Calculated properties

At the r2SCAN level, PaTcSiH2 [Cmcm] shows a ⟨q_Bader⟩(Pa) of 1.76 e, a ⟨q_Bader⟩(Tc) of -0.08 e, a ⟨q_Bader⟩(Si) of -0.63 e and a ⟨q_Bader⟩(H) of -0.53 e.